{"formula": "InGaBiI", "sg": "P63mc", "case": "(10-10) surface, 8.8 Å film", "xc": "PBE+D3", "vacuum work function [eV]": 4.50}
{"formula": "S₃Se₃Sn₂V", "sg": "No. 8", "case": "freestanding sheet, thickness of 2 layers", "xc": "PBE+D3(BJ)", "remark": "doubtful", "vacuum work function [eV]": 5.63}
{"formula": "CoPtSi4", "sg": "R-3m", "case": "(11-20) surface, 3.9 Å film", "xc": "PBEsol", "vacuum work function [eV]": 4.79}
{"formula": "intermetallic Au₅Ag", "case": "(110)-oriented slab, roughly 8 Å in thickness, a {210} face of the cubic parent, outermost gold substituted with palladium", "xc": "LDA", "vacuum work function [eV]": 5.14}
{"formula": "titanium vanadium oxide TiVO₄", "sg": "No. 65", "case": "(100) facet, 9.6 Å thin film", "xc": "PBEsol", "vacuum work function [eV]": 5.74}
{"formula": "Mo₃S₃Se₅Ta", "case": "freestanding sheet", "xc": "PBE", "remark": "doubtful", "vacuum work function [eV]": 5.45}
{"formula": "zirconium titanium selenide ZrTi₂Se₆", "case": "freestanding sheet", "xc": "RPBE", "vacuum work function [eV]": 5.23}
{"formula": "intermetallic PtAu (112̄0) surface", "sg": "No. 187", "case": "8.3 Å thin film", "xc": "PBE", "vacuum work function [eV]": 5.13}
{"formula": "nickel germanide NiGe", "case": "(100)-oriented slab, roughly 8 Å in thickness, outermost Ge sites occupied by Si", "xc": "PBE", "vacuum work function [eV]": 4.77}
{"formula": "hafnium tungsten nitride HfWN₂", "sg": "No. 187", "case": "(112̄0) facet, 5.5 Å thin film", "xc": "PBEsol", "vacuum work function [eV]": 3.24}
{"formula": "intermetallic RhBi", "case": "(101̄0)-oriented slab, roughly 7 Å in thickness, outermost Bi sites occupied by Sn", "xc": "PBEsol", "vacuum work function [eV]": 4.31}
{"formula": "NiAs-type NiTe (112̄0) surface", "case": "6.0 Å thin film", "xc": "r2SCAN", "vacuum work function [eV]": 4.76}
{"formula": "intermetallic NbW (010) surface", "sg": "No. 65", "case": "20.5 Å thin film", "xc": "r2SCAN", "vacuum work function [eV]": 4.67}
{"formula": "BaSrGa3Al", "sg": "P3m1", "case": "(11-20) surface, 6.6 Å film", "xc": "PBEsol", "vacuum work function [eV]": 3.32}
{"formula": "intermetallic NbMo₂ (010) surface", "sg": "No. 69", "case": "9.0 Å thin film", "xc": "PBE", "vacuum work function [eV]": 4.09}
{"formula": "vacancy-ordered double perovskite Cs2WCl6", "sg": "Fm-3m", "case": "(110) surface, 14.3 Å film", "xc": "vdW-DF-C09", "vacuum work function [eV]": 4.06}
{"formula": "ordered W₀.₅Mo₀.₅ (100) surface", "sg": "No. 65", "case": "9.4 Å thin film", "xc": "PBEsol", "vacuum work function [eV]": 4.14}
{"formula": "manganese sulfide MnS₂", "sg": "No. 205", "case": "(001) facet, 8.2 Å thin film", "xc": "PBEsol", "remark": "doubtful", "vacuum work function [eV]": 4.74}
{"formula": "TiMoN", "sg": "Imma", "case": "(110) surface, 5.9 Å film", "xc": "LDA", "vacuum work function [eV]": 3.30}
{"formula": "intermetallic NiZnGaBi (112̄0) surface", "sg": "No. 156", "case": "4.1 Å thin film", "xc": "RPBE", "vacuum work function [eV]": 3.98}
{"formula": "AgCrSeTe (112̄0) surface", "sg": "No. 160", "case": "7.5 Å thin film", "xc": "PBEsol", "vacuum work function [eV]": 4.65}
{"formula": "intermetallic MoCu₂Al (110) surface", "sg": "No. 123", "case": "5.9 Å thin film", "xc": "LDA", "vacuum work function [eV]": 4.79}
{"formula": "intermetallic Co₃Pd₂", "case": "(001)-oriented slab, roughly 8 Å in thickness, a {210} face of the cubic parent, outermost palladium substituted with nickel", "xc": "PBEsol", "vacuum work function [eV]": 4.56}
{"formula": "Ga4AlAs5", "sg": "I-4", "case": "(100) surface, 4.5 Å film", "xc": "PBEsol", "vacuum work function [eV]": 4.71}
{"formula": "cobalt nickel silicide Co₂NiSi₆", "sg": "No. 164", "case": "(101̄0) facet, 6.5 Å thin film", "xc": "LDA", "vacuum work function [eV]": 4.93}
{"formula": "sudburyite (PdSb)", "case": "(112̄0) facet, 8.1 Å thin film", "xc": "PBE", "vacuum work function [eV]": 4.67}
{"formula": "2H-SSeW", "case": "freestanding sheet, thickness of 4 layers", "xc": "PBE+D3(BJ)", "remark": "doubtful", "vacuum work function [eV]": 3.28}
{"formula": "titanium oxide TiO", "sg": "No. 187", "case": "(112̄0) facet, 4.2 Å thin film", "xc": "PBEsol", "vacuum work function [eV]": 3.40, "measured": "TiO (phase not stated): work function = 4.7 eV (photoemission spectroscopy)"}
{"formula": "intermetallic PaPt₃ (0001) surface", "sg": "No. 194", "case": "5.0 Å thin film", "xc": "r2SCAN+SOC", "vacuum work function [eV]": 4.80}
{"formula": "ScVSi4", "sg": "F222", "case": "(110) surface, 8.3 Å film", "xc": "PBEsol", "vacuum work function [eV]": 3.91}
{"formula": "iridium cobalt silicide IrCoSi₂", "sg": "No. 26", "case": "(010) facet, 6.2 Å thin film", "xc": "PBE", "vacuum work function [eV]": 4.76}
{"formula": "Au", "case": "(111)-oriented slab, thickness: approx. 12 Å", "xc": "PBEsol", "vacuum work function [eV]": 5.31}